Simulation summary

[rVV10] triclinic C12H10Cl2ZnN2O4 (space group P-1): formation energy = -0.48 eV/atom
[DFT (r2SCAN)] tetragonal MoTi2Si2 (space group P4/mbm): formation energy = -0.76 eV/atom
[DFT-PBEsol] cubic InSc3O (space group Pm-3m): formation energy = -1.59 eV/atom
[SCAN] MgSc2Rh (space group P4/mmm): formation energy = -0.60 eV/atom
[DFT-PBEsol] trigonal MoW4TaAs6 (space group P3m1): formation energy = 0.35 eV/atom
[AM05] orthorhombic Ir2FeMo (space group Pmmm) (remark: not the ground state): formation energy = -0.20 eV/atom
[hybrid DFT (HSE06)] rhombohedral GaPd3Ca2 (space group R-3m): formation energy = -0.90 eV/atom
[DFT (LDA)] NiAs-type VS (space group P63/mmc): formation energy = -1.15 eV/atom; vs measured: formation enthalpy = -188 kJ/mol (B8, 298 K)
[MACE-MPA-0 (machine-learned potential)] triclinic Hg2AuAg3O8 (space group P-1): formation energy = -0.22 eV/atom
[rev-vdW-DF2] trigonal Al2Cd2Te4Se (space group P-3m1): formation energy = -0.37 eV/atom
[PET-OMat-S (machine-learned potential)] orthorhombic GaPtLaSi (space group Cmcm): formation energy = -0.99 eV/atom
[DFT (r2SCAN)] orthorhombic Ir2RuWO8 (space group Cmm2): formation energy = -1.33 eV/atom
[PET-OMat-S (machine-learned potential)] tetragonal Cu5AuPt4 (space group P4/mmm): formation energy = -0.13 eV/atom
[DFT (r2SCAN)] hexagonal Ni3Ti (space group P63/mmc): formation energy = -0.46 eV/atom; vs measured: Ni3Ti (DO24, P63/mmc): formation enthalpy = -140 kJ/mol
[DFT (r2SCAN)] rhombohedral IrCoW2Si2 (space group R-3m): formation energy = 0.16 eV/atom
[WC] monoclinic PbZrBa2O6 (space group C2/m) (remark: doubtful: it includes the strain energy of another functional's geometry): formation energy = -2.66 eV/atom